ordered NbWTe1.5Se2.5, isolated sheet | PBE (remark: doubtful: it includes the strain energy of another functional's geometry) | ΔE_f -0.51 eV per atom
ordered Cs0.5Rb0.5PbCl1.5I0.5Br in Pmm2 | PBEsol | ΔE_f -1.40 eV per atom
NaLi2TlTe3 in P4/mmm | MACE-MPA-0 (machine-learned potential) | ΔE_f -0.56 eV per atom
ordered Sn0.5Ge0.5O2 in P21/c | MACE-MPA-0+D3(BJ) (machine-learned potential) | ΔE_f -1.88 eV per atom
ordered Al0.625In0.375P0.5As0.25Sb0.25 in Cm | PET-OMAD-S (machine-learned potential) | ΔE_f -0.27 eV per atom
HfWO5 in Pm | PBEsol | ΔE_f -2.68 eV per atom
CaMgWMoO8 in I-4 | RPBE (remark: doubtful: it includes the strain energy of another functional's geometry) | ΔE_f -2.25 eV per atom
GaFe3O6 in R3 | r²SCAN+rVV10 (remark: doubtful: it includes the strain energy of another functional's geometry) | ΔE_f -1.62 eV per atom
PdSeS in P21/c | LDA (remark: doubtful: it includes the strain energy of another functional's geometry) | ΔE_f -0.33 eV per atom
NaSbO2 in C2/c | r²SCAN (remark: doubtful: it includes the strain energy of another functional's geometry) | ΔE_f -1.67 eV per atom
Cs5Rb6NaO12 in Pmm2 | PBE+D3 | ΔE_f -1.23 eV per atom
MoSeTe in Cm | rev-vdW-DF2 | ΔE_f -0.43 eV per atom
Ti2TaNi2PdGe3 in Amm2 | LDA (remark: doubtful: it includes the strain energy of another functional's geometry) | ΔE_f -0.64 eV per atom
Fe3PtPdNi in Amm2 | PBEsol | ΔE_f -0.09 eV per atom
Mn2CoNi in P4/mmm | PET-OMat-S (machine-learned potential) | ΔE_f -0.07 eV per atom
Al6As4SbP in C222 | LDA | ΔE_f -0.45 eV per atom
ScAlN2 in C2/m | LDA | ΔE_f -1.89 eV per atom
ordered In0.5Ga0.5Sb0.5P0.5 in Cm | PBEsol | ΔE_f -0.16 eV per atom
Sc6InGaAl4N12 in P-1 | PBE (remark: doubtful: it includes the strain energy of another functional's geometry) | ΔE_f -1.24 eV per atom
Mg2HgZnTe4 in R3m | PBE | ΔE_f -0.58 eV per atom
InGaAl2Sb4 in Cm | LDA (remark: doubtful: it includes the strain energy of another functional's geometry) | ΔE_f -0.15 eV per atom
VMo3S8 in Pm | rVV10 | ΔE_f -0.83 eV per atom
ordered Li2HfMo0.5W0.5O6 in C2 | PBE | ΔE_f -2.53 eV per atom
Cd3Al2SnO8 in Cm | revTPSS (remark: doubtful: it includes the strain energy of another functional's geometry) | ΔE_f -1.83 eV per atom
MnFe3 in Cmmm | PBE | ΔE_f 0.04 eV per atom
BaCd11 in I41/amd | PBEsol | ΔE_f -0.19 eV per atom
Li3BN2 in I41/amd | MACE-MPA-0 (machine-learned potential) | ΔE_f -0.86 eV per atom; vs observed: Li3BN2 (phase not stated): formation enthalpy = -0.9233 eV/atom (298 K, oxide melt solution calorimetry)
RuNi in P4/mmm | r²SCAN+rVV10 (remark: doubtful: it includes the strain energy of another functional's geometry) | ΔE_f 0.19 eV per atom
LaYO2H2 in P4/nmm | r²SCAN+rVV10 (remark: doubtful: it includes the strain energy of another functional's geometry) | ΔE_f -2.50 eV per atom
Ga3SbAs2 in P3m1 | SCAN (remark: doubtful: it includes the strain energy of another functional's geometry) | ΔE_f -0.27 eV per atom
Ge2Sc2SeTe4 in Cm | PBEsol | ΔE_f -0.74 eV per atom
CoPtNi in Imm2 | SevenNet-l3i5 (machine-learned potential) | ΔE_f -0.05 eV per atom